1. B1 niobium monocarbide, (001) face, 11.2 Å thick film: DFT-PBE DOS near E_F (about ±0.2 eV) 0.365 states/eV per atom
2. RuCo2NiSi8 (P4/mmm): DFT (LDA) DOS near E_F (about ±0.4 eV) 0.371 states/eV per atom